Simulation summary

| Compound | Symmetry | Case | Method | Remark | Surface energy [J/m²] |
|---|---|---|---|---|---|
| (010)-oriented Al2MoTi surface | Imm2, orthorhombic | 10.5 Å film | HSE03 | doubtful: it includes the strain energy of another functional's geometry | 1.98 |